DFT results

According to DFT-PBEsol, the Mg_Ni substitution at the CSL Σ5 (310)[001] symmetric tilt boundary in CaF2-structured NiSi$_2$ (one solute atom per 0.92 nm²) (remark: not checked against measurements; may depend strongly on the coverage; the fracture surfaces are metastable; the cut leaves faces that lie above the crystal's plain ones) has a Rice-Wang change in cleavage work per impurity atom (negative when embrittling), impurity left in place on cleavage of -0.95 eV.
At the HSE06-D3(BJ) on r²SCAN+rVV10 geometries level, one Br atom + pristine 1L-MoS$_2$ (1H phase, no substrate) (where it lands) shows a net spin moment of 1 Bohr magnetons and a theoretical HOMO–LUMO gap at the Γ point in a periodic sheet of 81 atoms of 1.42 eV.